compound & symmetry & functional & rigidity modulus [GPa] & E-modulus [GPa] \\
\hline
lithium diphosphate & P$\bar{1}$, #2 & r²SCAN & 32 & 82 \\
chalcopyrite Ga$_{0.5}$Al$_{0.5}$N & - & r2SCAN+rVV10 & 121 & 304 \\
TaNiP & Pnma & r²SCAN & 106 & 277 \\
SrPtIn4 & Cmcm & r2SCAN+rVV10 & 32 & 83 \\